SnTiHf2Pb4O12 (space group I4mm, no. 107) was studied in DFT (PBE) (remark: doubtful: it includes the strain energy of another functional's geometry), where its mixing energy relative to Pb2HfTiO6 and Pb2HfSnO6 in the P4mm structure equals -0.113 meV per atom.